| Compound | Symmetry | System | Functional | Remark | Result |
|---|---|---|---|---|---|
| wurtzite AlN | - | interstitial H atom neighboring a Ti atom occupying an Al lattice site, charge -2, spin 1, about Cs symmetry, nucleus: Al with 4 N at 1.85 to 1.90 Å, 3.13 Å from the atom with the most spin | PBEsol on HSE06 geometries | - | quadrupole coupling eQVzz/h of ²⁷Al -3.02 MHz; net spin on the atom (in its Voronoi cell) 0.012 electrons |
| corundum (Al2O3) | - | Mg atom occupying an Al lattice site neighboring a Mg atom occupying an Al lattice site, charge 0, spin 1, about Ci symmetry, nucleus: Al with 6 O at 1.83 to 2.01 Å, 1.84 Å from the atom with the most spin, mean of 2 alike | DD-PBE0 on HSE06 geometries | - | quadrupole coupling eQVzz/h of ²⁷Al 2.78 MHz; net spin on the atom (in its Voronoi cell) -0.008 electrons |
| monoclinic HfO2 | P21/c | Al on Hf's site next to W on Hf's site, charge -2, spin 3/2, about C1 symmetry, nucleus: Al with 6 O at 1.86 to 2.18 Å, part of the defect, 3.79 Å from the atom with the most spin | hybrid DFT (HSE06) | - | quadrupole coupling eQVzz/h of ²⁷Al 3.53 MHz; field-gradient asymmetry η 0.76; net spin on the atom (in its Voronoi cell) 0.004 electrons; net s spin on the atom (in its PAW sphere) 0.002 electrons; net p spin on the atom (in its PAW sphere) 0.001 electrons |
| ZrSiO4 | I41/amd | Al on Si's site next to interstitial H, charge -1, spin 1/2, about C1 symmetry, nucleus: Al with 4 O at 1.71 to 1.78 Å, part of the defect, 3.86 Å from the atom with the most spin | hybrid DFT (HSE06) | this charge is never the stable one | quadrupole coupling eQVzz/h of ²⁷Al -11.9 MHz; field-gradient asymmetry η 0.87; net spin on the atom (in its Voronoi cell) 0.001 electrons |
| diamond cubic Si | #227 | Au at a substitutional site neighboring Al at a substitutional site, charge 0, spin 1, about C3v symmetry, nucleus: Al with 3 Si at 2.43 Å and 1 Au at 2.56 Å, part of the defect, 2.56 Å from the atom with the most spin | PBEsol on HSE06 geometries | the ground state is unsure | quadrupole coupling eQVzz/h of ²⁷Al 15.1 MHz; net spin on the atom (in its Voronoi cell) 0.037 electrons |
| h-BN | - | Al atom occupying a B lattice site neighboring an Al atom occupying a B lattice site, at the measured lattice, charge +1, spin 1/2, about C2 symmetry, nucleus: Al with 4 N at 1.75 to 2.02 Å, part of the defect, 1.8 Å from the atom with the most spin, mean of 2 alike | PBEsol on HSE06 geometries | - | quadrupole coupling eQVzz/h of ²⁷Al -12.1 MHz; net spin on the atom (in its Voronoi cell) 0.004 electrons |